Simulation summary

With r2SCAN, we obtain for interstitially incorporated Na in amorphous Ru50Zr50 (relaxed from the largest voids, mean over sites) (remark: not checked against measurements; a learned potential made the glass) a solution energy (against bulk Na) of 1.93 eV and a solution energy at the easiest hop's saddle (against bulk Na) of 3.35 eV.
With ωB97X-D3(BJ), we obtain for the transition state for protolytic elimination of HF from ZrF4 + HN(CH3)2 to form Zr(N(CH3)2)F3 in the gas phase (singlet path) a H-F distance (forming bond) of 0.94 Å and a H-F Mayer bond order (forming bond) of 0.92.
Calculations on a Ga atom (in C4H10Ga; bonded to 2 C, and to 2 O of the surface) of reacted GaEt3 (split into C4H10Ga (on O) and C2H5 (on Ga)) on pristine (010) facet of β-phase Ga2O3 (coverage 0.73 per nm²) with r²SCAN ΔSCF on r²SCAN+rVV10 geometries (remark: its lab check passed, but had no case like this; the surface is metastable, as it has a lower form; its calibration, in a metal, may not carry over; other products may be lower) yield a core-level Ga 2p3/2 binding energy (from the vacuum level of the adsorbate-free surface, calibrated to one measured line) of 1122.88 eV.
Calculations on intact adsorbed Ru(EtCp)2 on amorphous HfO2 surface at a coverage of 6.7 OH per nm² (coverage 0.84 per nm²) with r²SCAN on r²SCAN+rVV10 geometries (remark: one small patch, and a learned potential made the glass) yield a shift of the vacuum level by the adsorbate (relative to the adsorbate-free surface) of -0.07 eV.
Calculations on an O atom (bonded to 2 In and 2 Zn; 3.26 Å from the defect) at an O vacancy holding one H (charge -1; as H on metal; the missing O was bonded to 2 In and 2 Zn; nearest metals In at 2.0 Å, Zn at 2.0 Å, In at 2.1 Å, Zn at 2.3 Å and Ga at 3.4 Å) in amorphous In-Ga-Zn-O (In:Ga:Zn = 2:1:2) with LAK on r²SCAN geometries (remark: such values missed their lab check; a learned potential made the glass; it may ionize in a larger cell; metals trap two of the electrons, and in HSE06 such forms are almost never as stable as charge +1) yield a quadrupole coupling C_Q of ¹⁷O of 0.90 MHz.
Calculations on Ca on Y's site in cubic Y2O3 (Ia-3) (charge -1, on the Y site with 6 O at 2.28 Å, atom: O with 3 Y at 2.21 to 2.30 Å and 1 Ca at 2.37 Å, 2.4 Å from the defect) with HSE06 ΔSCF on r²SCAN geometries (remark: such values missed their lab check) yield a core-level O 1s binding-energy shift (relative to the perfect crystal) of -0.57 eV.
With LAK on r²SCAN geometries, we obtain for a Ga atom (bonded to 5 O at 1.83 to 2.11 Å) in a-InGaO (In:Ga = 1:2) (defect-free, quenched sample 6) (remark: such values missed their lab check; a learned potential made the glass) a quadrupole coupling C_Q of ⁷¹Ga of -26.2 MHz.
With r²SCAN+rVV10, we obtain for the band of the C-C stretch of CH3 bonded to C (mixed with the rock of CH3 bonded to C; the highest in wavenumber of 4 such; 2 modes per cell) at the reacting site after the step SiH3(NiPr2) → SiH3* + NiPr2* on bare (0001)-oriented Ru (1.0 nm² cell) (remark: the product may have lower forms) a mean length of the stretching bonds of 1.529 Å, a Cartesian force constant between the bond's two atoms (along the bond) of 16.1 eV/Å² and a share of the named motion in the band of 56 %.
With HSE06, we obtain for a substitutional vanadium impurity at the Al site in zinc-blende aluminum phosphide (remark: less sure for a partly filled d or f shell; this method missed its lab check) a transition level above valence band (0/-1) of 2.05 eV and a transition level below conduction band (0/-1) of 0.23 eV.
Calculations on an ordered monolayer of the amine C18H39N (R-NH2 → RNH2*, R = octadecyl) on alpha-phase Al2O3 with a clean exposed (1-102) plane (2.74 molecules per nm², 2 per cell) with rev-vdW-DF2 (remark: this kind of calculation missed its lab check; such tilts were far too large) yield a mean tilt of the tails from the surface normal of 61 degrees.
Calculations on the reaction MoCl4* + SiH3* → MoCl3* + SiH3Cl* on Mo/Si-terminated tetragonal MoSi2(110) with RPBE//rev-vdW-DF2 (remark: this method puts whole depositions too far uphill) yield a reaction energy (each species adsorbed separately) of 0.38 eV.
With r2SCAN, we obtain for a freestanding 0.83-nm-thick (101)-oriented thin film of orthorhombic iridium monosilicide (Pnma) (12 atomic layers, both faces Ir-terminated and cut 0.21 Å above the next Si layer) (remark: magnetic here, unlike the bulk, perhaps spuriously; functionals differ widely on its moments) a largest atomic magnetic moment of 0.15 μB, a lowest atomic magnetic moment (negative if opposed to the largest) of -0.03 μB and a net sum of the atomic magnetic moments (per 16-atom cell) of 0.18 μB.
Calculations on the reaction Mo((CH3)3CN)(N(CH3)2)2* → Mo((CH3)3CN)(N(CH3)2)* + N(CH3)2* on Si-terminated Mo5Si3(110) with optB88-vdW//rev-vdW-DF2 (remark: this method puts whole depositions too far uphill; a ligand is bound by another atom than usual) yield a reaction energy (each species adsorbed separately) of -1.26 eV.
With r²SCAN with half a core hole, we obtain for an O atom (neighbours Ga at 1.81 Å (which has 4 O), Zn at 1.95 Å (4 O), In at 2.04 Å (5 O)) in amorphous In-Ga-Zn-O (In:Ga:Zn = 2:1:1) (defect-free, quenched sample 5, 1 eV broadening, energy scale calibrated to ZnO's measured peak) (remark: not checked against measurements; a learned potential made the glass) a peak cross-section of the O K-edge absorption (1st of 4 peaks) of 0.75 Mb, a peak cross-section of the O K-edge absorption (2nd of 4 peaks) of 1.00 Mb, a peak cross-section of the O K-edge absorption (3rd of 4 peaks) of 0.87 Mb and a peak cross-section of the O K-edge absorption (4th of 4 peaks) of 0.76 Mb.
Calculations on a Zn atom (bonded to 5 O; 3.50 Å from the defect) at an O vacancy (charge +2; the missing O was bonded to 1 Ga and 3 Zn; nearest metals Ga at 2.1 Å, Zn at 2.7 Å, Zn at 2.8 Å, Zn at 2.9 Å and Ga at 3.2 Å) in a-GaZnO (Ga:Zn = 1:1) with HSE06 on r²SCAN geometries (remark: such values missed their lab check; a learned potential made the glass; includes a lasting rearrangement of the glass) yield a quadrupole coupling C_Q of ⁶⁷Zn of 34.8 MHz.
Calculations on a Hf atom (bonded to 1 H at 2.02 Å and 7 O at 2.07 to 2.29 Å; bonded to the added H; 3.7 Å into the orthorhombic Hf0.5Zr0.5O2 from the interface) at interstitial H (charge -1; 4.2 Å into the orthorhombic Hf0.5Zr0.5O2 from the interface) in a stack of o-Hf0.5Zr0.5O2(100) on a-SiO2 with r²SCAN ΔSCF on HSE06 geometries (remark: atoms' shifts narrowly missed their lab check; one small model of the interface; the alloy is an ordered stand-in; the frozen core made Hf's shifts 21% too large in test molecules) yield a core-level Hf 4f binding-energy shift (relative to the same atom without the defect) of -0.29 eV.
With LC-ωPBE-D3(BJ)/SMD//B3LYP-D4, we obtain for the aq. reaction producing CH3COOH + Si(OH)(CH3)3 from CH3C(O)OOH + SiH(CH3)3 (undissociated molecules at 1 mol/L in pure water, no explicit solvent) (remark: checked against only a few measurements) a Gibbs energy of reaction at 25 °C of -440.6 kJ/mol.
Calculations on wz-CdS (P6_3mc) with Br substituting on 6.25% of the S sites, 1.2×10²¹ cm⁻³ (periodic array of neutral dopants, at the undoped r2SCAN+rVV10 lattice, no spin-orbit coupling) with LAK on r²SCAN geometries (remark: not checked against measurements) yield a number of free electrons per dopant of 1.
With LAK on r²SCAN geometries, we obtain for an H atom (neighbours Ga at 1.79 Å (which has 5 O), In at 1.97 Å (5 O); nearest O at 2.45 and 2.56 Å) at an O vacancy with one H 3.7 Å away (charge 0; as H on metal; the missing O was bonded to 2 In and 1 Ga; the metals nearest to the vacant site are In at 2.0 Å, Zn at 2.2 Å, Zn at 2.6 Å, Zn at 2.7 Å and Ga at 2.9 Å) in a-InGaZnO4 cooled at a rate of 270 × 10¹² K/s (remark: a learned potential made the glass; it may ionize in a larger cell) a net s spin on the atom (in its PAW sphere) of 0.007 electrons.
With rev-vdW-DF2, we obtain for an adatom of Ni on free-standing monolayer SnS (puckered) (remark: the same atoms are lower as another defect; not checked against measurements) a formation energy when neutral (from fcc Ni) of 1.13 eV.
Calculations on Sc on Bi's site in BiSbTe3 (P2/m) (an ordered alloy) with r²SCAN+rVV10 yield a Bader charge of the Sc atom (defect charge 0) of 1.68 e.
Calculations on F on O's site next to Sr on Hf's site in HfZrO4 (Pc) (polar orthorhombic phase, Hf and Zr in alternate (001) planes, charge 0, spin 1/2, on the O site with 2 Hf and 1 Zr at a mean 2.11 Å, about C1 symmetry, nucleus: O with 1 Hf at 2.01 Å, 1 Zr at 2.14 Å, 1 O at 2.26 Å and 1 Sr at 2.52 Å, 2.26 Å from the atom with the most spin) with HSE06 (remark: this charge is never the stable one; the defect's images may have set the spin's place) yield a principal ¹⁷O hyperfine value (smallest in size) of 22.6 MHz, a principal ¹⁷O hyperfine value (middle in size) of 24.0 MHz, a principal ¹⁷O hyperfine value (largest in size) of -196 MHz and a core-polarization part of the isotropic ¹⁷O hyperfine coupling of 63.1 MHz.
With LAK ΔSCF on r²SCAN geometries, we obtain for an In atom (with a share of the trapped electrons; neighbours O at 2.10, 2.20, 2.27 and 2.29 Å; nearest metal In at 2.83 Å; 3.26 Å from the defect) at interstitial H (charge -1; as a hydroxyl; nearest metals In at 2.6 Å, In at 2.7 Å, In at 2.9 Å, In at 3.2 Å and In at 3.2 Å) in In2O3 in the amorphous phase (remark: not checked against measurements; a learned potential made the glass; metals trap two of the electrons, and in HSE06 such forms are almost never as stable as charge +1; includes a lasting rearrangement of the glass; without the cell's charged background, about 0.2 eV higher per unit of positive charge) a core-level In 3d binding-energy shift (relative to its element's mean in the defect-free film) of -0.23 eV.
Calculations on MoBr4(ads) on Mo3Si(110) with Si termination and a precoverage of 8.9 Si/nm² (1.35 nm² cell) with rev-vdW-DF2 (remark: an adsorbed state may be short-lived) yield a net Bader charge on the adsorbate of -1.24 e, a work function change on adsorption of 0.08 eV and a highest harmonic wavenumber of the adsorbate of 188 cm-1.
With LAK ΔSCF on r²SCAN geometries, we obtain for an O atom (bonded to 3 Hf at 2.03 to 2.16 Å; 0.5 Å from the defect's centre; 3.7 Å into the monoclinic HfO2(010) from the electrode's outer plane) at an O vacancy (4.1 Å into the monoclinic HfO2(010) from the electrode's outer plane) in a stack of monoclinic-phase HfO2(010) between two Pt(111) electrodes (remark: atoms' shifts narrowly missed their lab check; one small model of the interface; atoms move off their sites; the defect has rebonded away from its first site; the oxide's binding energies are probably too high) a core-level O 1s binding energy (from the Fermi level, calibrated to one measured line) of 530.28 eV.
Calculations on an interstitial Ge atom in hydrogenated amorphous carbon (a-C:H) containing 36 at.% H (charge 0, mean over cells) with PBEsol on r²SCAN geometries (remark: not checked against measurements; the glass is a bond-switching model; charge or spin leaves the guest in some cells; an electronic state is unsure; a lower path may be missing; the glass settles at the lowest site, which raises the barrier) yield a barrier to migrate 10 Å from its lowest site of 2.59 eV.
Calculations on the reaction Ge-S + H2 → Ge-H + H-S of one molecule with one Ge-S bond in GeS2 glass (mean over 3 typical bonds) with PBE0-D3(BJ) on r²SCAN+rVV10 geometries (remark: barely checked against measurements; a learned potential made the glass; probably about 0.2 eV too low, to judge by coupled cluster on molecules) yield a transition-state energy (relative to the free gas and the empty glass) of 2.06 eV and an activation barrier (from the molecule's lowest state beside the bond) of 2.06 eV.
With HSE06, we obtain for interstitial C in diamond cubic Si (Fd-3m) (net spin 1 μB at charge +1 and 0 μB at charge 0) a mass-weighted displacement ΔQ between the charge states (+1/0) of 0.89 amu^½ Å and a largest displacement of an atom between the charge states (+1/0) of 0.08 Å.
Calculations on the gas-phase dissociative electron attachment e⁻ + VCl3(OtBu) → VCl2(OtBu) + Cl⁻ with ωB97M-V//ωB97X-D3(BJ) (remark: not checked against measurements) yield a thermochemical threshold energy at 0 K of -0.61 eV.
Calculations on Al on Mg's site next to N on O's site in MgO (Fm-3m) (charge 0) with r2SCAN (remark: such values missed their lab check) yield an initial-state O 1s binding-energy shift from the perfect crystal (mean over 4 atoms 2.3 Å from the defect's centre) of 0.27 eV and an initial-state O 1s binding-energy shift from the perfect crystal (one atom 3.0 Å from the defect's centre) of 0.33 eV.
Calculations on an ordered monolayer of the phosphonic acid C12H11O3P (R-PO(OH)2 → RPO3H* + H*, R = biphenyl-4-yl, H* on a surface anion) on clean (-111) surface of monoclinic ZrO2 with r²SCAN+rVV10 on rev-vdW-DF2 geometries (remark: not checked against measurements; a small difference, which magnifies errors; at one density or more, a proton has passed between the heads, so the equation gives their average form; at one density or more, protons moved, so the layer isn't quite the equation's product) yield a reaction energy per added molecule (on going from 2.25 to 4.51 per nm², negative if favourable) of -2.6 eV.
With CCSD(T)//ωB97X-D3(BJ), we obtain for the gas-phase ion-pair formation e⁻ + GaMe2(NEtMe) → GaMe2⁻ + NEtMe⁺ (rearranged) + e⁻ (remark: not checked against measurements) a thermochemical threshold energy at 0 K of 7.73 eV.